First-principles data

phosphorus incorporated at one Si lattice site 4.5 Å beneath the CoSi$_2$(111) surface (Si-terminated)
functional: rev-vdW-DF2
remark: this method missed its lab check on pure metals; the thin clean slab is slightly more stable with its upper planes slid
energy change on replacing one silicon atom with phosphorus drawn from gaseous PH$_3$ less 3/2 H$_2$, the removed atom going to solid silicon: -0.22 eV
energy change on moving the impurity to this site from an equivalent site 6.1 Å below the surface: 0.01 eV

single Rh_Al defect in the first atomic layer of NiAl(110) (Al/Ni termination)
functional: BEEF-vdW on rescaled rev-vdW-DF2 geometries
remark: the same calculation in rev-vdW-DF2 missed its lab check on pure metals
substitution energy of Rh for Al relative to bulk Rh and bulk Al: 1.24 eV
energy change on moving the impurity to this site from an equivalent site 4.2 Å below the surface: 0.14 eV